a regular Hf atom (as a self-trapping site) near the interface of HfO2/SiO2 on Si(001) (model 2), 5.0 Å into the amorphous HfO2 from interface 2, the first interface of SiO2 with HfO2, at a site bonded to 6 O, Fermi level at the VBM of Si | r²SCAN (remark: one site in one model; not checked against measurements) | formation energy from the neutral site as built (charge 0) 0.00 eV